With r2SCAN+U+rVV10, we obtain for NaTl3Mn2Cl9 (space group P-3m1) a magnetisation of 0.28 T and a spin polarisation at Fermi level of 100 %.